Ti₆Rh₇Ga₁₆ [Fm3̄m] by r2SCAN => average atomic basin volume of titanium from Bader analysis 11.8 Å3, average atomic basin volume of rhodium from Bader analysis 19.1 Å3, average atomic basin volume of gallium from Bader analysis 14.7 Å3